compound  space group  system  functional  remark  result
Pd2Sn  Pnma  (010) surface, 4.3 Å film  BLYP  -  mean density of states in a window of roughly ±0.2 eV centred on EF 0.733 states/eV per atom
Br6 Fr2 Sc1 Tl1  Fm-3m  neutral interstitial thallium, 30-atom cell  r2SCAN  -  total spin magnetic moment of the cell 1 μ_B; largest on-site spin moment 0.260 μ_B
Co1 Cu1 Sn4  P4/mmm  copper-site manganese, 1 in 4  PBEsol  -  mean density of states in a window of roughly ±0.4 eV centred on EF 0.504 states/eV per atom; spin polarization near the Fermi level -8.34 %; largest on-site spin moment 2.558 μ_B
ordered Hf₁.₅Zr₆.₅WP₉  P1  middle pair  vdW-DF3-opt2  doubtful: it includes the strain energy of another functional's geometry  pair interaction energy (negative = attractive) -0.372 eV
As2 Pd8 Pt1  P-1  neutral arsenic on the palladium site (next to 3 As, 8 Pd and 1 Pt), 33-atom cell, from the pure elements  PBEsol  -  energy of formation 0.03 eV
Al1 Rh3  P4/mbm  -  HISS  -  mean density of states in a window of roughly ±0.4 eV centred on EF 0.471 states/eV per atom
anti-CdI2-type Ti₂O  P-3m1  oxygen-site nitrogen, 1 in 9  PBEsol+DMFT  -  largest paramagnetic-state d-shell local moment at long times 0.078 μ_B; maximum instantaneous local moment of a d shell 1.579 μ_B
ScRhCu2  I4/mmm  -  LDA+SOC  -  mean density of states in a window of roughly ±0.2 eV centred on EF 0.327 states/eV per atom; average electron speed at the Fermi level 4.518 10⁵ m/s